When adsorbed RuO(C₂H₄)F₃ on Ru(0001) is calculated with rev-vdW-DF2, the minimum Ru-Ru bond length between adsorbate and surface is 2.44 Å, the shortest adsorbate-to-substrate C–Ru bond distance is 2.19 Å, the shortest adsorbate-to-substrate H–Ru bond distance is 2.01 Å, the shortest adsorbate-to-substrate F–Ru bond distance is 2.04 Å, the shortest adsorbate-to-substrate O–Ru bond distance is 2.02 Å and the max. C-H bond length (adsorbate) is 1.15 Å.